Compound  System  Functional  Remark  Favored charge state at EF = EV of monoclinic HfO2 [e]  Defect charge state favoured when the Fermi level sits at the conduction-band minimum of m-HfO2 [e]
N on O's site near the interface of monoclinic HfO2(001) on amorphous SiO2  interface 2, 0.5 Å deep in monoclinic HfO2, coordination 2 Hf + 1 Si  hybrid DFT (HSE06)  one site in one model; shallow levels aren't counted  2  -1